DFT results

Cd3PCl3 (Pm-3m) by r²SCAN+rVV10 → heat of formation -0.92 eV atom⁻¹
CaZn2As2 (P-3m1) by r²SCAN+rVV10 → heat of formation -0.80 eV atom⁻¹
monoclinic Cu2SiS3 (Cc) by r²SCAN+rVV10 → heat of formation -0.56 eV atom⁻¹
beta-BIBO (P21/c), without spin polarization by r2SCAN meta-GGA → heat of formation -2.19 eV atom⁻¹
AcCuSi (P63/mmc) by r2SCAN meta-GGA → heat of formation -0.59 eV atom⁻¹
Y3Pd13Sb2 (P4/mmm) by r2SCAN meta-GGA → heat of formation -0.76 eV atom⁻¹
K2NaP (P63/mmc) by r²SCAN+rVV10 → heat of formation -0.42 eV atom⁻¹
Tm(SeO3)Cl (Pnma) by r2SCAN meta-GGA → heat of formation -2.26 eV atom⁻¹